With r2SCAN+rVV10, we obtain for the Wulff shape of rutile (P42/mnm) SnO2 (bare, built from the faces (001), (100), (101), (110)) (remark: not checked against measurements) an area share of the (110) faces of 38 %, an area share of the (100) faces of 20 %, an area share of the (101) faces of 42 % and an area share of the (001) faces of 0.0 %. Calculations on the Wulff shape of rutile (P42/mnm) TiO2 (bare, built from the faces (001), (100), (101), (110)) with r2SCAN+rVV10 (remark: not checked against measurements) yield an area share of the (110) faces of 62 %, an area share of the (101) faces of 32 %, an area share of the (100) faces of 6 % and an area share of the (001) faces of 0.0 %. Calculations on the Wulff shape of zinc blende (F-43m) AlN (with water at a chemical potential of -1.5 eV from a free molecule's energy at 0 K, built from the faces (110)) with r2SCAN+rVV10 (remark: not checked against measurements) yield an area share of the (110) faces of 100 %.